Computed values

rVV10 run on MnVSn2Se8 (P-1, No. 2) (remark: not the ground state; doubtful: it relaxed to a cell whose proportions differ from the given one's by over 8%) finished: enthalpy of mixing ΔH_mix from the C2/m end members MnSnSe4 and VSnSe4 = 6.103 meV atom⁻¹, Poisson's ratio ν_H in the Hill approximation = 0.322
PBEsol run on Ti2MnRh2CoAl2 (P-4m2, No. 115), Ni on the Co site, site fraction 1/4 finished: energy of substitution = -0.1 eV
PBEsol run on TiMn2O6 (P-31m) (remark: not the ground state) finished: enthalpy of formation = -2.2 eV/atom
HSE06 run on Ag8Sn (I4/mmm, No. 139), (001) surface, d_slab = 6.1 Å (remark: doubtful: it includes the strain energy of another functional's geometry) finished: surface energy σ = 0.8 J m⁻²